H2O adsorbed on dried amorphous SiO2, with strained, exposed Si and 1.4 free OH per nm² (coverage 0.69 per nm², reacted: split into OH (on Si) and H (on O), 1 O-H bond opened) was studied in HSE06-D3//r2SCAN+rVV10 (remark: the same calculation in r2SCAN+rVV10 missed its lab check; one small patch, and a learned potential made the glass; the surface is metastable, as it has a lower form; other products may be lower), where its adsorption energy of the reacted state relative to the gas-phase molecule (negative if exothermic) equals -1.94 eV. The reaction HfCp(NMe2)3 → C11H22HfN3* + H* (by C-H scission; HfCp(NMe2)3 = (cyclopentadienyl)tris(dimethylamido)hafnium) on bare Cu(111) surface (in-plane cell area 0.88 nm²) was studied in rev-vdW-DF2//r2SCAN+rVV10 (remark: r2SCAN+rVV10 missed its lab check on barriers; crowded by its periodic images), where its energy barrier with respect to the adsorbed state equals 0.46 eV. interstitial O in amorphous InGaZnO4 (cooled at 3 K/ps) (at a site where it rests at charge 0 as a peroxide ion, with O bonded to Ga at 1.98 Å, In at 2.13 Å, and O bonded to Zn at 2.01 Å, In at 2.23 Å) was studied in DD-PBE0 (remark: a learned potential made the glass; not checked against measurements, and a related check on crystals missed; a single hole may be bound too weakly; one site in one model), where its effective electron correlation energy (U) equals -0.25 eV. Within PBEsol on r2SCAN geometries, an excess P atom in non-crystalline Ta36Si14N50 (relaxation started from the biggest holes in the network, averaged over sites) (remark: the same calculation in r2SCAN missed its lab check; a learned potential made the glass; the glass settled further at some sites; single hops understate the barrier to diffusion) is found to have a min E_m (single hop) of 1.12 eV and a saddle-point solution energy of the lowest-barrier hop vs. bulk P of 1.16 eV. An O atom (of a hydroxyl; neighbours Zn at 2.03 Å (which has 5 O), Zn at 2.10 Å (4 O), In at 2.23 Å (5 O); H at 0.976 Å; 0.98 Å from the defect) at interstitial H (charge +1; as a hydroxyl; nearest metals Zn at 2.5 Å, Zn at 2.6 Å, In at 2.8 Å, Zn at 2.9 Å and Zn at 3.0 Å) in a-In–Ga–Zn–O with cation ratio In:Ga:Zn = 2:1:2 was studied in r2SCAN ΔSCF (remark: a learned potential made the glass; without the cell's charged background, about 0.2 eV higher per unit of positive charge), where its ΔBE(O 1s) relative to the O mean in the defect-free film equals 2.43 eV. Within rev-vdW-DF2, AlH2(CH3O) adsorbed on Al-terminated Al3Ta(110) (remark: this method missed its lab check) is found to have an adsorbate binding energy (negative = attractive) of -2.49 eV and a formation energy w.r.t. Al(s) + CH4(g) + H2O(g) + H2(g) of -1.24 eV. An F atom (in F5W; bonded to W; 1.3 Å above the adsorbate-free surface's top heavy atom) of reacted WF6 (split into F5W (on O and Zr) and F (on Zr)) on clean m-ZrO2(-111) (coverage 0.75 × 10¹⁴ cm⁻²) was studied in r2SCAN ΔSCF on r2SCAN+rVV10 geometries (remark: its lab check passed, but had no case like this; other products may be lower), where its F 1s core-electron binding energy (CEBE) from the adsorbate-free substrate's vacuum level on a scale anchored to one measured line equals 690.53 eV. Within RPA@PBEsol//r2SCAN+rVV10, RuCp2 adsorbed on amorphous Si3N4 with 4.3 NH2 and 4.3 NH per nm² (intact molecule, surface coverage 0.86 nm^-2) (remark: not checked against measurements; one small patch, and a learned potential made the glass; the surface is metastable, as it has a lower form) is found to have an electronic adsorption energy ΔE_ads, exothermic negative of -0.57 eV. A C atom (in C7H9; bonded to 3 H and C) of the adsorbed product of the step Ru(EtCp)2 → Ru(EtCp)* + EtCp* on (2×2)-O/Ru(0001) (0.25 ML, hcp hollow) (coverage 0.99 × 10¹⁴ cm⁻²) was studied in PBEsol ΔSCF on r2SCAN+rVV10 geometries (remark: its lab check passed, but had no case like this; the product may have lower forms; the hole is probably overscreened in this small cell), where its BE(C 1s) relative to the Fermi edge with single-line experimental calibration equals 285.22 eV. Within r2SCAN + T-matrix and Boltzmann transport, an interstitial fluorine atom in 4H-silicon carbide (P63mc, No. 186) (4H structure, charge state -1, electron-phonon scattering not included, defect density 1e20 cm^-3) (remark: this method missed its lab check on dopants that give free carriers; the defect's scattering is probably a little low) is found to have a ⟨τ_ph-def⁻¹⟩ at 2 THz (IFC perturbation only) of 0.095 ns⁻¹, a ⟨τ_ph-def⁻¹⟩ at 3 THz (IFC perturbation only) of 0.46 ns⁻¹, a ⟨τ_ph-def⁻¹⟩ at 4 THz (IFC perturbation only) of 1.4 ns⁻¹, a ⟨τ_ph-def⁻¹⟩ at 6 THz (IFC perturbation only) of 6.6 ns⁻¹, a ⟨τ_ph-def⁻¹⟩ at 8 THz (IFC perturbation only) of 24 ns⁻¹ and a ⟨τ_ph-def⁻¹⟩ at 12 THz (IFC perturbation only) of 29 ns⁻¹. Within PBEsol ΔSCF on r2SCAN+rVV10 geometries, a C atom (in C2H5; bonded to 3 H and C, and to Mo of the surface) of the adsorbed product of the step ZnEt2 → ZnEt* + Et* on pristine Mo(110) (coverage 0.89 × 10¹⁴ cm⁻²) (remark: not checked against measurements; the product may have lower forms) is found to have a C 1s binding energy shift relative to C bonded to 3 H and C in gas-phase diethylzinc, after adding the work function of the adsorbate-free surface of -0.72 eV. a short-circuited SrRuO3/PbTiO3/SrRuO3 (001) capacitor with a tetragonal P4mm film and SrO-terminated electrodes (single-domain TiO2-terminated slab at -2% biaxial misfit strain, 17 cation layers thick, cubic perovskite SrRuO3 constrained to the slab's in-plane lattice, abrupt contacts, polarization directed away from the contact where layer numbering starts) was studied in r2SCAN+rVV10 (remark: not checked against measurements), where its avg. cation Bader charge, cation plane no. 13 equals 2.30 e, its avg. cation Bader charge, cation plane no. 14 equals 1.43 e, its avg. cation Bader charge, cation plane no. 15 equals 2.29 e, its avg. cation Bader charge, cation plane no. 16 equals 1.43 e and its avg. cation Bader charge, cation plane no. 17 equals 2.26 e. Within ωB97X-D3(BJ), the gas-phase addition TS for CrO2Cl2 + NH3 → CrO(NH2)(OH)Cl2 (reaction path with 2S+1 = 1) is found to have a breaking H–N bond length of 1.45 Å, a Mayer bond order of the breaking H–N bond of 0.26, a bond-forming Cr···N distance of 2.05 Å, a BO_Mayer(Cr–N) of the forming bond of 0.94, a bond-forming H···O distance of 1.09 Å and a BO_Mayer(H–O) of the forming bond of 0.65. the aqueous reaction H2O + Sc(OH)2(OSc(OH)2(H2O))(H2O) → Sc(OH)3(H2O) + Sc(OH)3(H2O) (undissociated molecules at 1 mol/L in pure water, no explicit solvent) was studied in ωB97M-V/SMD//B3LYP-D4 (remark: checked against only a few measurements), where its free energy of reaction ΔG_r (T = 25 °C) equals 34.9 kJ mol⁻¹ and its reaction energy (electronic, no ZPE or thermal corrections) equals 63.3 kJ mol⁻¹. the reaction HSO2⁺(g, rearranged) → S(O)H⁺(g) + O(g) was studied in ωB97M-V//ωB97X-D3(BJ) (remark: not checked against measurements), where its dissociation energy D_0 equals 5.93 eV. Within DFT-r2SCAN, Co migration by the interstitial mechanism in V2AlC (P63/mmc) is found to have a magnetic moment of Co in the lowest-energy state of 0.56 Bohr magnetons, a ground-state relaxation volume of 10.5 Å^3, a minimum Co-Al distance in the ground state of 2.11 Å and a minimum Co-V distance in the ground state of 2.68 Å. Within DFT-HSE06, a native oxygen interstitial in cubic yttrium oxide (charge -1, spin 1/2, about C1 symmetry, nucleus: Y with 7 O at 2.29 to 2.40 Å, 2.36 Å from the atom with the most spin) (remark: this charge is never the stable one; the isotropic part lacks core polarization) is found to have an isotropic part of the ⁸⁹Y hyperfine tensor of 3.05 MHz and an axial component b of the ⁸⁹Y hyperfine tensor (where A∥ = a + 2b) of -0.41 MHz. A Ga atom (bonded to 5 O; to 4 O without the defect; 3.82 Å from the defect) at interstitial H (charge -1; as a hydroxyl; nearest metals Ga at 2.4 Å, In at 2.5 Å, In at 2.8 Å, Ga at 2.9 Å and Ga at 3.0 Å) in a-In-Ga-O (cation ratio In:Ga = 1:2) was studied in LAK on r2SCAN geometries (remark: such values missed their lab check; a learned potential made the glass; it may ionize in a larger cell; metals trap two of the electrons, and in HSE06 such forms are almost never as stable as charge +1), where its gallium-71 quadrupolar coupling C_Q equals -25.1 MHz. Within ωB97M-V//ωB97X-D3(BJ), the ion-pair process e⁻ + (SiH3)2O(g) → SiH3⁻(g) + SiH3O⁺(g, rearranged) + e⁻ (remark: not checked against measurements) is found to have a 0 K thermochemical threshold energy of 10.16 eV. Within r2SCAN+rVV10//PBE0-D3(BJ), the gas-phase reaction Al(acac)I2 → AlI2 + acac (acac: acetylacetonate) (remark: not checked against measurements) is found to have a reaction enthalpy Δ_rH at T = 298 K of 551.6 kJ mol⁻¹. BO/C54-TiSi2(111) (Si-terminated) was studied in rev-vdW-DF2, where its net atoms-in-molecules (AIM) charge of the adsorbate equals -0.58 e, its adsorption-induced work function shift Δφ for a surface area of 1.36 nm² per adsorbate equals 0.60 eV and its highest unscaled harmonic adsorbate frequency ω_max equals 1706 cm^-1. a Si dangling bond back-bonded to three N atoms near the interface of Si3N4 on the polar faces of Al0.25Ga0.75N (5.1 Å into the amorphous Si3N4 from interface 2, the N face, (000-1), of Al0.25Ga0.75N against Si3N4, total charge 0, reaction: Si-H + H′2 → Si-H′ + HH′) was studied in RPBE + transition-state theory with a kT/h prefactor (remark: one path at one site in one model; the products have a lower arrangement; not checked against measurements), where its zero-point-corrected log10 of the reverse reaction rate in s⁻¹ at 125 °C equals 7.7 and its zero-point-corrected log10 of the reverse reaction rate in s⁻¹ at 400 °C equals 10.1. CH3CNCH/δ-Ni2Si(100) (Ni-terminated, axes b < a < c) was studied in rev-vdW-DF2, where its net atoms-in-molecules (AIM) charge of the adsorbate equals -0.25 e, its adsorption-induced work function shift Δφ for a surface area of 1.05 nm² per adsorbate equals -0.30 eV and its highest unscaled harmonic adsorbate frequency ω_max equals 3040 cm^-1. O at a vacancy trap on the Ta sublattice of hexagonal tantalum nitride (TaN) (P-6m2, No. 187) (oxygen with 2 Ta and 4 N in its coordination shell) was studied in PBEsol on rescaled r2SCAN geometries (remark: not checked against measurements), where its interstitial O–vacancy binding energy without zero-point correction (positive = attractive) equals 1.22 eV and its zero-point-corrected vacancy binding energy E_bind of interstitial O (ZPE from r2SCAN, positive when binding is favorable) equals 1.25 eV.